DFT results

Pb4Zr3O10 [I4/mmm] was studied in MACE-MPA-0 (machine-learned potential), where its cell volume per atom equals 15.4 Å³ per atom.